gaseous Ti(OMe)4(SMe2), name: (dimethyl sulfide)tetramethoxotitanium / binary-encounter-Bethe (BEB) theory on G0W0 levels//ωB97X-D3(BJ) (remark: not checked against measurements) / total electron-impact ionization cross section at 70 eV 34.7 Å² / total electron-impact ionization cross section at 100 eV 34.1 Å² / total electron-impact ionization cross section at 200 eV 27.5 Å² / total electron-impact ionization cross section at 500 eV 16.4 Å² / total electron-impact ionization cross section at 1000 eV 9.98 Å²
gaseous Ge(OH)(iPr-amd), name: (N,N'-diisopropylacetamidinato)(hydroxo)germanium / binary-encounter-Bethe (BEB) theory on G0W0 levels//ωB97X-D3(BJ) (remark: not checked against measurements) / total electron-impact ionization cross section at 70 eV 32.6 Å² / total electron-impact ionization cross section at 100 eV 31.7 Å² / total electron-impact ionization cross section at 200 eV 25.1 Å² / total electron-impact ionization cross section at 500 eV 14.7 Å² / total electron-impact ionization cross section at 1000 eV 8.89 Å²
gaseous Y(SH)3, name: tris(sulfanyl)yttrium / binary-encounter-Bethe (BEB) theory on G0W0 levels//ωB97X-D3(BJ) (remark: not checked against measurements) / total electron-impact ionization cross section at 70 eV 17.7 Å² / total electron-impact ionization cross section at 100 eV 16.5 Å² / total electron-impact ionization cross section at 200 eV 12.2 Å² / total electron-impact ionization cross section at 500 eV 6.83 Å² / total electron-impact ionization cross section at 1000 eV 4.06 Å²
gaseous SiF2(SMe), name: difluoro(methanethiolato)silicon / binary-encounter-Bethe (BEB) theory on G0W0 levels//ωB97X-D3(BJ) (remark: not checked against measurements) / total electron-impact ionization cross section at 70 eV 11.4 Å² / total electron-impact ionization cross section at 100 eV 11.3 Å² / total electron-impact ionization cross section at 200 eV 9.22 Å² / total electron-impact ionization cross section at 500 eV 5.56 Å² / total electron-impact ionization cross section at 1000 eV 3.41 Å²
gaseous Ru(vtms)(CO)4, name: tetracarbonyl(vinyltrimethylsilane)ruthenium / binary-encounter-Bethe (BEB) theory on G0W0 levels//ωB97X-D3(BJ) (remark: not checked against measurements) / total electron-impact ionization cross section at 70 eV 36.3 Å² / total electron-impact ionization cross section at 100 eV 35.7 Å² / total electron-impact ionization cross section at 200 eV 28.9 Å² / total electron-impact ionization cross section at 500 eV 17.3 Å² / total electron-impact ionization cross section at 1000 eV 10.5 Å²
gaseous Zn(OtBu)2, name: bis(tert-butoxo)zinc / binary-encounter-Bethe (BEB) theory on G0W0 levels//ωB97X-D3(BJ) (remark: not checked against measurements) / total electron-impact ionization cross section at 70 eV 28.8 Å² / total electron-impact ionization cross section at 100 eV 28.7 Å² / total electron-impact ionization cross section at 200 eV 23.6 Å² / total electron-impact ionization cross section at 500 eV 14.5 Å² / total electron-impact ionization cross section at 1000 eV 8.97 Å²
gaseous IrBr2, name: iridium dibromide / binary-encounter-Bethe (BEB) theory on G0W0 levels//ωB97X-D3(BJ) (remark: not checked against measurements) / total electron-impact ionization cross section at 70 eV 14.5 Å² / total electron-impact ionization cross section at 100 eV 13.7 Å² / total electron-impact ionization cross section at 200 eV 10.6 Å² / total electron-impact ionization cross section at 500 eV 6.07 Å² / total electron-impact ionization cross section at 1000 eV 3.65 Å²
gaseous Ru(allyl)Br(CO)3, name: (allyl)bromotricarbonylruthenium / binary-encounter-Bethe (BEB) theory on G0W0 levels//ωB97X-D3(BJ) (remark: not checked against measurements) / total electron-impact ionization cross section at 70 eV 27.0 Å² / total electron-impact ionization cross section at 100 eV 26.5 Å² / total electron-impact ionization cross section at 200 eV 21.4 Å² / total electron-impact ionization cross section at 500 eV 12.8 Å² / total electron-impact ionization cross section at 1000 eV 7.81 Å²
gaseous Si(iBu)Cl2, name: dichloro(isobutyl)silicon / binary-encounter-Bethe (BEB) theory on G0W0 levels//ωB97X-D3(BJ) (remark: not checked against measurements) / total electron-impact ionization cross section at 70 eV 21.6 Å² / total electron-impact ionization cross section at 100 eV 20.7 Å² / total electron-impact ionization cross section at 200 eV 16.0 Å² / total electron-impact ionization cross section at 500 eV 9.14 Å² / total electron-impact ionization cross section at 1000 eV 5.48 Å²
gaseous Hf(OMe)4(thf), name: tetramethoxo(tetrahydrofuran)hafnium / binary-encounter-Bethe (BEB) theory on G0W0 levels//ωB97X-D3(BJ) (remark: not checked against measurements) / total electron-impact ionization cross section at 70 eV 37.5 Å² / total electron-impact ionization cross section at 100 eV 37.1 Å² / total electron-impact ionization cross section at 200 eV 30.2 Å² / total electron-impact ionization cross section at 500 eV 18.0 Å² / total electron-impact ionization cross section at 1000 eV 11.0 Å²
gaseous ScEtCl2, name: dichloro(ethyl)scandium / binary-encounter-Bethe (BEB) theory on G0W0 levels//ωB97X-D3(BJ) (remark: not checked against measurements) / total electron-impact ionization cross section at 70 eV 16.7 Å² / total electron-impact ionization cross section at 100 eV 16.0 Å² / total electron-impact ionization cross section at 200 eV 12.4 Å² / total electron-impact ionization cross section at 500 eV 7.18 Å² / total electron-impact ionization cross section at 1000 eV 4.32 Å²
gaseous RuH(CO)2, name: dicarbonylhydridoruthenium / binary-encounter-Bethe (BEB) theory on G0W0 levels//ωB97X-D3(BJ) (remark: not checked against measurements) / total electron-impact ionization cross section at 70 eV 13.4 Å² / total electron-impact ionization cross section at 100 eV 13.3 Å² / total electron-impact ionization cross section at 200 eV 11.0 Å² / total electron-impact ionization cross section at 500 eV 6.69 Å² / total electron-impact ionization cross section at 1000 eV 4.12 Å²
gaseous RuOF, name: fluorooxoruthenium / binary-encounter-Bethe (BEB) theory on G0W0 levels//ωB97X-D3(BJ) (remark: not checked against measurements; a ground state's spin is unsure) / total electron-impact ionization cross section at 70 eV 8.13 Å² / total electron-impact ionization cross section at 100 eV 8.30 Å² / total electron-impact ionization cross section at 200 eV 7.18 Å² / total electron-impact ionization cross section at 500 eV 4.55 Å² / total electron-impact ionization cross section at 1000 eV 2.84 Å²
gaseous NI3, name: nitrogen triiodide / binary-encounter-Bethe (BEB) theory on G0W0 levels//ωB97X-D3(BJ) (remark: not checked against measurements) / total electron-impact ionization cross section at 70 eV 18.1 Å² / total electron-impact ionization cross section at 100 eV 16.7 Å² / total electron-impact ionization cross section at 200 eV 12.2 Å² / total electron-impact ionization cross section at 500 eV 6.73 Å² / total electron-impact ionization cross section at 1000 eV 3.97 Å²
gaseous CH2=C=O, name: ketene / binary-encounter-Bethe (BEB) theory on G0W0 levels//ωB97X-D3(BJ) (remark: not checked against measurements) / total electron-impact ionization cross section at 70 eV 5.63 Å² / total electron-impact ionization cross section at 100 eV 5.64 Å² / total electron-impact ionization cross section at 200 eV 4.67 Å² / total electron-impact ionization cross section at 500 eV 2.83 Å² / total electron-impact ionization cross section at 1000 eV 1.74 Å²
gaseous NH2I, name: iodoamine / binary-encounter-Bethe (BEB) theory on G0W0 levels//ωB97X-D3(BJ) (remark: not checked against measurements) / total electron-impact ionization cross section at 70 eV 8.15 Å² / total electron-impact ionization cross section at 100 eV 7.64 Å² / total electron-impact ionization cross section at 200 eV 5.77 Å² / total electron-impact ionization cross section at 500 eV 3.26 Å² / total electron-impact ionization cross section at 1000 eV 1.94 Å²